{"compound": "B2Nb2W", "space_group": "P4/mbm", "method": "r²SCAN", "maximum ρλ over the transport axes [×10⁻¹⁶ Ω m²]": 25.6}
{"compound": "NiZn2", "space_group": "Pnma", "method": "r²SCAN", "maximum ρλ over the transport axes [×10⁻¹⁶ Ω m²]": 19.7}
{"compound": "Al3CaFe2", "space_group": "Cmcm", "method": "r²SCAN", "maximum ρλ over the transport axes [×10⁻¹⁶ Ω m²]": 54.3}
{"compound": "CaLaPt2Si2", "space_group": "P-3m1", "method": "r²SCAN", "maximum ρλ over the transport axes [×10⁻¹⁶ Ω m²]": 37.3}
{"compound": "SrCuPu2N4", "space_group": "Cmcm", "method": "r²SCAN", "maximum ρλ over the transport axes [×10⁻¹⁶ Ω m²]": 57.1, "transport spin polarization [%]": 100}
{"compound": "LaNi3Pd2", "space_group": "P6/mmm", "method": "r²SCAN", "maximum ρλ over the transport axes [×10⁻¹⁶ Ω m²]": 14.7, "transport spin polarization [%]": 24}
{"compound": "InLa2Ni4Sn3", "space_group": "P-4m2", "method": "r²SCAN", "maximum ρλ over the transport axes [×10⁻¹⁶ Ω m²]": 24.2}
{"compound": "AuPd3Sr2Zn4", "space_group": "P-4m2", "method": "r²SCAN", "maximum ρλ over the transport axes [×10⁻¹⁶ Ω m²]": 35.7}
{"compound": "Zn4Ga3Al", "space_group": "C2/m", "method": "r²SCAN", "maximum ρλ over the transport axes [×10⁻¹⁶ Ω m²]": 13.5}
{"compound": "SrTe6Y5", "space_group": "C2/m", "method": "r²SCAN+rVV10", "maximum ρλ over the transport axes [×10⁻¹⁶ Ω m²]": 26.0}
{"compound": "Ca12MgSr6", "space_group": "R-3", "method": "r²SCAN", "maximum ρλ over the transport axes [×10⁻¹⁶ Ω m²]": 28.7}
{"compound": "Al12Mg16Sn", "space_group": "Cm", "method": "r²SCAN", "maximum ρλ over the transport axes [×10⁻¹⁶ Ω m²]": 23.0}
{"compound": "AsBi2Hf4Sb", "space_group": "P-3m1", "method": "r²SCAN", "maximum ρλ over the transport axes [×10⁻¹⁶ Ω m²]": 56.1}
{"compound": "CrPd6Cu2", "space_group": "C2/m", "method": "r²SCAN", "maximum ρλ over the transport axes [×10⁻¹⁶ Ω m²]": 23.2}
{"compound": "C2S3Sc6Se", "space_group": "C2/m", "method": "r²SCAN", "maximum ρλ over the transport axes [×10⁻¹⁶ Ω m²]": 32.5}
{"compound": "InPd2Sc4Zn", "space_group": "R-3m", "method": "r²SCAN", "maximum ρλ over the transport axes [×10⁻¹⁶ Ω m²]": 11.8}